DFT results

Within LAK ΔSCF on r²SCAN geometries, a random atom in Ga-Zn-O in the amorphous phase (Ga:Zn at. ratio 1:1) (defect-free) (remark: not checked against measurements; a learned potential made the glass) is found to have a Zn 2p binding energy minus its mean over Zn atoms in the defect-free film, lowest of 4 sites of -0.54 eV, a highest of 4 site-resolved zinc 2p binding-energy shifts, with the zinc mean in the defect-free film taken as zero of 0.34 eV and a Zn 2p XPS BE shift variability between sites (1 SD, n = 4) of 0.39 eV.
Within r²SCAN ΔSCF, a Zn atom (neighbours O at 1.91, 1.94 and 1.95 Å; nearest metal Ga at 3.02 Å; 3.47 Å from the defect) at interstitial H (charge +1; as a hydroxyl; nearest metals Zn at 2.6 Å, Zn at 2.6 Å, In at 2.8 Å, In at 2.9 Å and Ga at 3.2 Å) in low-density a-InGaZnO4 (ρ = 5.24 g/cm³) (remark: not checked against measurements; a learned potential made the glass; without the cell's charged background, about 0.2 eV higher per unit of positive charge) is found to have a Zn 2p core-level binding energy shift relative to the Zn average in the defect-free film of 0.66 eV.
Within PBEsol ΔSCF on r²SCAN geometries, interstitial H next to interstitial H in wurtzite ZnO (P63mc) (charge 0, atom: Zn with 4 O at 1.94 to 2.02 Å, 2.0 Å from the defect) (remark: such values missed their lab check, which had only other elements) is found to have a Zn 2p XPS chemical shift relative to the defect-free host of 0.14 eV.
Within HSE06 ΔSCF on r²SCAN geometries, a Zn atom (neighbours O at 1.91, 1.97, 1.99 and 2.04 Å; nearest metal Zn at 3.06 Å; 2.42 Å from the defect) at interstitial H (charge +1; as a hydroxyl; nearest metals Ga at 2.3 Å, Zn at 2.4 Å, Ga at 2.7 Å, Zn at 2.9 Å and Ga at 3.6 Å) in amorphous In-Ga-Zn-O (In:Ga:Zn = 1:1:2) (remark: not checked against measurements; a learned potential made the glass; without the cell's charged background, about 0.2 eV higher per unit of positive charge) is found to have a Zn 2p core-level binding energy shift relative to the Zn average in the defect-free film of -0.28 eV.
The nearest metal to an H on metal at an O vacancy holding one H (charge -1; with two electrons trapped on metals) in amorphous In-Ga-Zn oxide (In:Ga:Zn = 1:3:2) was studied in HSE06 ΔSCF on r²SCAN geometries (remark: not checked against measurements; a learned potential made the glass; without the cell's charged background, about 0.2 eV higher per unit of positive charge; some sites may ionize in a larger cell; some sites aren't minima in HSE06; some sites include a lasting rearrangement of the glass; most sites are probably less stable than at charge +1), where its Zn 2p core-level shift (CLS) averaged over 6 Zn sites and referenced to the mean Zn binding energy in the defect-free film equals -0.05 eV, its lower end of the range of Zn 2p binding-energy shifts ΔEb at 6 Zn sites (zero at the Zn mean of the film without defects) equals -0.38 eV and its Zn 2p core-level shift (CLS) from the mean Zn 2p BE of the defect-free film, maximum across the 6 sites that are Zn equals 0.19 eV.
The (Zn_Si–Cu_i) defect complex in Si (charge -1, atom: Zn with 4 Si at 2.27 to 2.44 Å and 1 Cu at 2.30 Å, part of the defect) was studied in PBEsol ΔSCF on r²SCAN geometries (remark: such values missed their lab check, which had only other elements; one k-point can split like atoms by about 0.3 eV), where its Zn 2p binding energy minus that of zinc substituting for silicon in charge state -2 equals 0.65 eV.
Zn on In's site next to interstitial H in bixbyite In2O3 (Ia-3) (charge 0, on the In site with 6 O at 2.13 to 2.23 Å, atom: Zn with 6 O at 2.06 to 2.38 Å, part of the defect) was studied in r²SCAN ΔSCF (remark: such values missed their lab check, which had only other elements), where its Zn 2p binding energy minus that of zinc substituting for indium in charge state -1 equals 0.73 eV, its initial-state term of ΔEB(Zn 2p) (reference: Zn on the In site, defect charge -1) equals 0.78 eV and its core-hole screening contribution to the Zn 2p binding-energy shift with respect to substitutional Zn_In with charge -1 equals -0.05 eV.
Within LAK ΔSCF on r²SCAN geometries, a Zn atom (neighbours O at 1.92, 1.99 and 2.07 Å; H at 1.61 Å; nearest metal Zn at 2.74 Å; 1.61 Å from the defect) at interstitial H (charge -1; as H on metal; nearest metals Zn at 1.6 Å, Zn at 1.7 Å, In at 3.0 Å, Zn at 3.3 Å and In at 3.4 Å) in In-Zn-O in the amorphous phase (In:Zn at. ratio 2:1) (remark: not checked against measurements; a learned potential made the glass; usually not the lowest form at this charge; without the cell's charged background, about 0.2 eV higher per unit of positive charge) is found to have a Zn 2p core-level binding energy shift relative to the Zn average in the defect-free film of 0.04 eV.
Within HSE06 ΔSCF on r²SCAN geometries, a Zn atom (neighbours O at 1.97, 1.99, 2.00 and 2.05 Å; nearest metal Zn at 2.96 Å; 3.71 Å from the defect) at an O vacancy (charge +2; the missing O was bonded to 3 In and 1 Zn; nearest metals Zn at 1.7 Å, In at 2.6 Å, In at 2.7 Å, In at 2.8 Å and Zn at 3.2 Å) in In-Zn-O in the amorphous phase (In:Zn at. ratio 1:3) (remark: not checked against measurements; a learned potential made the glass; includes a lasting rearrangement of the glass; without the cell's charged background, about 0.2 eV higher per unit of positive charge) is found to have a Zn 2p core-level binding energy shift relative to the Zn average in the defect-free film of 0.31 eV.
A Zn atom (neighbours O at 1.92, 1.95 and 1.99 Å; H at 1.73 Å; nearest metal Zn at 2.98 Å; 1.73 Å from the defect) at an O vacancy holding one H (charge -1; as H on metal; the missing O was bonded to 1 In, 2 Ga and 1 Zn; nearest metals Zn at 1.8 Å, In at 2.2 Å, Ga at 2.4 Å, Ga at 3.1 Å and Zn at 3.4 Å) in amorphous In-Ga-Zn-O (In:Ga:Zn = 1:2:1) was studied in LAK ΔSCF on r²SCAN geometries (remark: not checked against measurements; a learned potential made the glass; it may ionize in a larger cell; metals trap two of the electrons, and in HSE06 such forms are almost never as stable as charge +1; without the cell's charged background, about 0.2 eV higher per unit of positive charge), where its Zn 2p core-level binding energy shift relative to the Zn average in the defect-free film equals 0.00 eV.
Within r²SCAN ΔSCF, the metal atom (of those within 4 Å) whose 1s level changes most at interstitial H (charge +1) in amorphous In-Ga-Zn oxide (In:Ga:Zn = 10:1:1) (remark: not checked against measurements; a learned potential made the glass; without the cell's charged background, about 0.2 eV higher per unit of positive charge) is found to have a Zn 2p core-level shift (CLS) averaged over 5 Zn sites and referenced to the mean Zn binding energy in the defect-free film of 0.32 eV, a lower end of the range of Zn 2p binding-energy shifts ΔEb at 5 Zn sites (zero at the Zn mean of the film without defects) of 0.14 eV and a Zn 2p core-level shift (CLS) from the mean Zn 2p BE of the defect-free film, maximum across the 5 sites that are Zn of 0.50 eV.
A Zn atom (neighbours O at 1.85, 1.89 and 1.96 Å; nearest metal Zn at 2.98 Å; 2.19 Å from the defect) at an O vacancy (charge +2; the missing O was bonded to 1 In and 2 Zn; nearest metals Zn at 2.2 Å, In at 2.6 Å, Zn at 2.9 Å, Zn at 3.2 Å and In at 3.2 Å) in amorphous In-Ga-Zn-O (In:Ga:Zn = 3:1:2) was studied in HSE06 ΔSCF on r²SCAN geometries (remark: not checked against measurements; a learned potential made the glass; without the cell's charged background, about 0.2 eV higher per unit of positive charge), where its Zn 2p core-level binding energy shift relative to the Zn average in the defect-free film equals 0.85 eV.
A metal with a share of the trapped electrons at an O vacancy (charge 0) in amorphous In-Ga-Zn-O (In:Ga:Zn = 2:1:1) was studied in LAK ΔSCF on r²SCAN geometries (remark: not checked against measurements; a learned potential made the glass; some sites may ionize in a larger cell), where its Zn 2p core-level shift (CLS) from the mean Zn 2p BE of the defect-free film, maximum across the 5 sites that are Zn equals 0.48 eV and its Zn 2p ΔBE spread (1σ over the 5 selected sites that are Zn) equals 0.32 eV.
A Zn atom (bonded to 5 O at 1.95 to 2.26 Å; 4.8 Å into the amorphous In3GaZn2O8 from the interface) in a stack of Al2O3 on In3GaZn2O8 (both amorphous) was studied in r²SCAN ΔSCF on HSE06 geometries (remark: atoms' shifts narrowly missed their lab check; one small model of the interface), where its Zn 2p BE shift (reference: mean peak position inside the amorphous In3GaZn2O8 film) equals 0.25 eV.
A Zn atom (neighbours O at 1.90, 2.02, 2.07 and 2.11 Å; nearest metal In at 3.07 Å; 3.83 Å from the defect) at interstitial H (charge +1; as a hydroxyl; nearest metals Ga at 2.2 Å, Ga at 2.5 Å, Ga at 2.7 Å, In at 2.8 Å and Ga at 3.3 Å) in amorphous In-Ga-Zn-O (In:Ga:Zn = 2:2:1) was studied in r²SCAN ΔSCF (remark: not checked against measurements; a learned potential made the glass; without the cell's charged background, about 0.2 eV higher per unit of positive charge), where its Zn 2p core-level binding energy shift relative to the Zn average in the defect-free film equals 0.11 eV.
Within HSE06 ΔSCF on r²SCAN geometries, a metal with a share of the trapped electrons at interstitial H (charge -1; with two electrons trapped on metals) in amorphous In-Ga-Zn-O (In:Ga:Zn = 5:1:3) (remark: not checked against measurements; a learned potential made the glass; without the cell's charged background, about 0.2 eV higher per unit of positive charge; most sites may ionize in a larger cell; most sites include a lasting rearrangement of the glass; most sites are probably less stable than at charge +1) is found to have a Zn 2p core-level shift (CLS) averaged over 5 Zn sites and referenced to the mean Zn binding energy in the defect-free film of -0.08 eV, a lower end of the range of Zn 2p binding-energy shifts ΔEb at 5 Zn sites (zero at the Zn mean of the film without defects) of -0.19 eV and a Zn 2p core-level shift (CLS) from the mean Zn 2p BE of the defect-free film, maximum across the 5 sites that are Zn of 0.06 eV.